CdSb (space group No. 225) / LDA / computed band gap E_g 0.00 eV; vs observed: CdSb (orthorhombic, Pbca): band gap 0.49 eV (indirect)